Crystal  Symmetry  System  Functional  Remark  Result
InGaZnO$_{4}$ with an amorphous structure  -  O atom (neighbours Ga at 1.82 Å (which has 4 O), Zn at 1.89 Å (3 O), In at 2.17 Å (6 O)), non-defective cell, melt-quench realization 3, spectrum broadened by 1 eV, photon energies calibrated using the experimental ZnO peak  r2SCAN with a full core hole  such values missed their lab check; a learned potential made the glass  O K-edge onset energy (σ = 0.25 Mb) 532.22 eV; O K-edge XAS centroid (528–548 eV) 538.55 eV; oxygen K-edge absorption peak energy (1st of 3 peaks) 534.5 eV; O K-edge XAS peak position (peak 2 of 3) 537.6 eV; energy of the 3rd of 3 absorption maxima at the oxygen K edge 544.7 eV
an antiparallel bilayer of PtSe2 midway between AbC AcB and AbC BaC stacking  -  at -4% biaxial strain, sites lettered from the bottom, anions in capitals  HSE06-D3(BJ) on r2SCAN+rVV10 geometries  not checked against measurements; sensitive to the layer spacing, which this method didn't relax  relative energy ΔE (reference: AbC AcB stacking) 36.28 meV per unit cell
bare Si(100), with buckled dimers (p(2×2)) versus amorphous SiO2 with 4.1 OH per nm²  -  initial uptake of PH3 with no inhibitor, precursor at 10 Pa  transition-state theory on optB88-vdW//r2SCAN+rVV10 (no better than guessing on published processes)  r2SCAN+rVV10 missed its lab check on sticking probabilities; first steps on ideal surfaces, not a film's selectivity; one patch of a glass that a learned potential made; the limits are for a further step that takes 1 s or no time; the slab has a lower form; this approach missed its lab check on selectivity; uptake on bare Si may be too low  lower-bound log10 uptake selectivity (rate on bare Si over rate on SiO$_{2}$) at 400 °C 15.3; lower-bound log10 uptake selectivity (rate on bare Si over rate on SiO$_{2}$) at 500 °C 11.6; lower-bound log10 uptake selectivity (rate on bare Si over rate on SiO$_{2}$) at 600 °C 8.8; high end of the range of log10(rate of uptake on adsorbate-free Si / rate on SiO$_{2}$) at 400 °C 21.1; high end of the range of log10(rate of uptake on adsorbate-free Si / rate on SiO$_{2}$) at 500 °C 18.8; high end of the range of log10(rate of uptake on adsorbate-free Si / rate on SiO$_{2}$) at 600 °C 17.0
Ca-substituted polar orthorhombic ZrO$_{2}$ with Ca on 6.25% of cation sites and 3.12% of the O sites vacant to compensate it  -  zero stress, one Zr$_{30}$Ca$_{2}$O$_{62}$ special quasirandom structure (SQS)  HSE06  not checked against measurements; the polar phase is strongly distorted  bulk modulus (Voigt–Reuss–Hill average) 202 GPa; G$_{VRH}$ 88 GPa
surface reaction Zn(C$_{2}$H$_{5}$)$_{2}$F_ads → Zn(C$_{2}$H$_{5}$)$_{2}$_ads + F_ads on single-crystal Mo(110)  -  -  harmonic transition-state theory on rev-vdW-DF2  this method missed its lab check on barriers; the path may not begin at the reactant's pose; no saddle was found on the path  log10 of the site-normalized backward rate constant in s⁻¹ at unit coverages, 300 °C 11.5
splitting of Co(CO)$_{4}$* into Co(CO)$_{3}$* + CO* on the mixed aluminum/cobalt-terminated CoAl(110) surface  -  -  RPBE//rev-vdW-DF2  it probably has a faster way to split; no saddle, as the path falls straight to the products  forward barrier on the proposed reaction coordinate, measured from the adsorbed reactant 0.09 eV; E$_{max}$(proposed path) − E(gas-phase reactant) -2.32 eV
reaction Al(CH3)(Cp)* → Al(CH3)* + (Cp)* on Al-terminated RuAl(100)  -  -  rev-vdW-DF2  -  TS Al···C distance (bond cleavage) 2.76 Å; rigid-slab imaginary frequency at the first-order saddle point, given as a positive number 180 cm⁻¹; net atomic Bader charges summed over the adsorbate in the transition state -0.37 e; zero-point energy correction to the forward activation energy -0.03 eV
indium zinc oxide (amorphous, 1 In per 3 Zn)  -  O atom (bonded to 3 In and 2 Zn at 2.07 to 2.57 Å), no defects, quench #1  r2SCAN with semicore states  such values missed their lab check; a learned potential made the glass; the sign means little, as η is near 1  ¹⁷O quadrupolar coupling constant C_Q 1.82 MHz
CH$_{2}$CCHC/CoSi$_{2}$(110) with mixed Co/Si termination  -  -  rev-vdW-DF2  -  net charge of the adsorbed species by Bader analysis -1.78 e; work function shift on adsorption at 1 adsorbate per 1.21 nm² -0.21 eV; upper end of the adsorbate's harmonic vibrational spectrum 3090 cm⁻¹
t-phase ZrO$_{2}$ (P42/nmc) doped with 6.25% Ta (cation-site basis) and 3.12% N (anion-site basis)  -  zero stress, one Zr$_{30}$Ta$_{2}$O$_{62}$N$_{2}$ special quasirandom structure (SQS)  r2SCAN+rVV10  -  mean Ta charge state from Bader partitioning, positive for electron loss 2.90 e; mean Zr charge state from Bader partitioning, positive for electron loss 2.69 e; mean O charge state from Bader partitioning, positive for electron loss -1.34 e; mean N charge state from Bader partitioning, positive for electron loss -1.63 e
the gas-phase ion-pair formation e⁻ + Co(O)H2 → Co(O)H⁺ (rearranged) + H⁻ + e⁻  -  -  CCSD(T)//ωB97X-D3(BJ)  not checked against measurements; some of this molecule's thresholds have a large triples correction; spin-contaminated; a species has a lower, rearranged form; the neutral has a lower form  0 K thermochemical threshold energy 7.68 eV
clean Ru(0001) surface  -  HfCl4 adsorbed on a full inhibitor layer of ethanol (bound by EtOH → C2H5O* + ½ H2; 5.7 per nm²), less one molecule per cell,, 1.57 nm² periodic slab, gas held at 10 Pa  transition-state theory on rev-vdW-DF2//r2SCAN+rVV10  not checked against measurements; the inhibitors move aside, over an unknown barrier; with estimated vibrations  log10 θ$_{mol}$,eq (fractional, non-reactive) at 250 °C 0.0
SiH2(NMe2)2 adsorbed on bare α-Al2O3(0001)  -  undissociated, 0.73 molecules/nm²  r2SCAN+rVV10  not checked against measurements; partly dissociated, with a bond stretched by over 18%; a bond of the surface opens  adsorption energy E$_{ads}$ (negative = exothermic) -3.21 eV
rutile TiO2 with 1 N for O and 1 F for O in 16 formula units  -  lowest arrangement found, stress-free, space group Fmm2, the ideal rutile cell's axes a ≤ b  r2SCAN+rVV10  this method missed its lab check; functionals disagree on how polar it is; the cell is polar, so this may be a frozen ferroelectric's response; undoped rutile TiO2 comes out much too soft  polar soft-mode frequency ω$_{SM}$ along a 26 cm⁻¹; soft-mode frequency (E ∥ b) 26 cm⁻¹; frequency of the c-polarised soft phonon 54 cm⁻¹; relative contribution of the soft mode to the lattice dielectric constant along a 0.83; soft-mode fraction of the ionic dielectric constant along b 0.83; ratio of the soft-mode dielectric strength to the ionic permittivity along c 0.52
Hf$_{0.5}$Zr$_{0.5}$O$_{2}$:Ce (Pca2₁, Ce on 3.12% of cation sites)  -  zero stress, one Zr$_{16}$Hf$_{15}$CeO$_{64}$ SQS supercell, coherent switching path through the t-phase  HSE06 on r2SCAN+rVV10 geometries  not checked against measurements  polarization switching barrier 53.0 meV per formula unit
antiparallel 2L PtS$_{2}$ at the AbC AcB → AbC BaC sliding midpoint  -  compressive normal stress of 4 GPa across the layers, letters run bottom to top, capital letters denote anions  LDA  not checked against measurements  stacking energy (enthalpy) referenced to AbC AcB 61.38 meV per unit cell; distance from the top atomic plane of the lower layer to the bottom atomic plane of the upper layer 2.446 Å
CO$_{2}$/Co(0001) adsorption system  -  -  rev-vdW-DF2  -  r(O–C) within the adsorbate 1.17 Å
amorphous In-Ga-Zn oxide (In:Ga:Zn = 2:1:1)  -  In atom (neighbours O at 2.13, 2.20, 2.21, 2.23, 2.23 and 2.25 Å; nearest metal Zn at 3.08 Å; 4.31 Å from the defect) at interstitial H (charge 0; as H on metal; nearest metals Zn at 1.7 Å, In at 2.5 Å, Ga at 2.6 Å, In at 2.7 Å and In at 2.7 Å)  r²SCAN  a learned potential made the glass; this method's Ga and In couplings were 30 to 70% too small in two measured radicals; the isotropic part lacks core polarization; this form is never the stable one in HSE06  ¹¹⁵In isotropic hyperfine coupling constant -48.2 MHz; ¹¹⁵In hyperfine interaction along the principal axis of weakest coupling -45.5 MHz; middle eigenvalue of the In-115 hyperfine matrix (ordered by magnitude) -49.1 MHz; ¹¹⁵In hyperfine coupling tensor principal component (largest in magnitude) -49.9 MHz
the reaction Al(iPr-amd)I* → AlI* + iPr-amd* on Al/Ni-terminated NiAl(110)  -  iPr-amd: N,N'-diisopropylacetamidinate  rev-vdW-DF2  the saddle has no imaginary mode on a rigid slab; the barrier may be far too high, as the path may not begin at the reactant's lowest pose; DFT didn't follow the whole path  TS Al···N distance (bond cleavage) 3.80 Å; net atomic Bader charges summed over the adsorbate in the transition state -0.47 e; zero-point energy correction to the forward activation energy -0.03 eV
carbon  Fd-3m  substitutional cerium atom, BTE-RTA at 300 K, neutral defect density of 1e20 cm^-3  r2SCAN + T-matrix and Boltzmann transport  this method missed its lab check  frequency below which phonons carry 50% of the heat 12 THz; Λ$_{ph}$ at 50% cumulative κ$_{ph}$ 130 nm
the gas-phase dissociation YBr2(NH2)⁻ → YBr2 + NH2⁻  -  -  ωB97M-V//ωB97X-D3(BJ)  not checked against measurements  dissociation energy at 0 K 4.75 eV
amorphous SiO$_{2}$ with 4.1 OH/nm²  -  reaction O-H* + (O)2SiH(NMe2)* → (O)3SiH* + HNMe2 (later ligand exchange; following O-H* + SiH(NMe2)3 → O-SiH(NMe2)2* + HNMe2 and then O-H* + O-SiH(NMe2)2* → (O)2SiH(NMe2)* + HNMe2; the grafted Si is bonded to two O of the surface), 1.45 nm² slab cell  ωB97M-V//r2SCAN+rVV10 with a CCSD(T) cluster correction  r2SCAN+rVV10 missed its lab check on barriers; may be largely strain; one patch of a glass that a learned potential made  activation energy E$_{a}$ 0.68 eV; activation energy of the reverse reaction starting from the adsorbed products 0.49 eV; overall barrier height, largest energy difference between any state and a later, higher one, counting desorption 1.74 eV
otherwise H-covered Si(001)-2×1  -  reaction SiH3CH3(g) → SiH3* + CH3* (dissociative adsorption) at the two atoms of one dimer (bare Si and bare Si), 2.36 nm² cell  r2SCAN+rVV10  not checked against measurements  pre-reaction adsorption energy, negative when bound -0.48 eV; energy of reaction, from isolated reactants to product -2.37 eV
In$_{2}$O$_{3}$ with an amorphous structure  -  In atom (bonded to 5 O; 3.92 Å from the defect) at interstitial H (charge +1; as a hydroxyl; nearest metals In at 2.5 Å, In at 2.6 Å, In at 2.9 Å, In at 3.1 Å and In at 3.3 Å)  HSE06 on r2SCAN geometries  such values missed their lab check, which had only other elements; a learned potential made the glass; the structure isn't a minimum in HSE06; the sign means little, as η is near 1  QCC C_Q for In-115 204 MHz